[r2SCAN+rVV10] C2H4 adsorbed on bare monoclinic HfO2(-111), coverage 0.76 per nm², intact: minimum C-Hf distance between adsorbate C and surface Hf = 2.90 Å, largest C-C bond length change upon adsorption = 0.009 Å, largest change in d(C–H) from the free to the adsorbed molecule = 0.003 Å